Task: estimate the RPBE ΔSCF on r2SCAN+rVV10 geometries result for a surface Ti atom (bonded to 8 Si, and to N of the adsorbate; 0.2 Å above the adsorbate-free surface's top heavy atom; one of 2 alike) beside intact adsorbed SiH2(NEt2)2 on bare C54-TiSi2(001) (coverage 0.64 per nm²) (remark: its lab check passed, but had no case like this; the thin slab distorts; the surface is metastable, as it has a lower form; partly dissociated, with a bond stretched by over 18%; its calibration, in a metal, may not carry over).
Answer: core-level Ti 2p3/2 binding energy (from the Fermi level, calibrated to one measured line) 454.11 eV

Task: estimate the r2SCAN ΔSCF on r2SCAN+rVV10 geometries result for a surface Ti atom (bonded to 5 N, and to C of the adsorbate; 0.1 Å above the adsorbate-free surface's top heavy atom) beside intact adsorbed pyridine on clean TiN(100) surface (coverage = 0.86/nm2) (remark: its lab check passed, but had no case like this; its calibration, in a metal, may not carry over).
Answer: core-level Ti 2p3/2 binding energy (from the Fermi level, calibrated to one measured line) 455.02 eV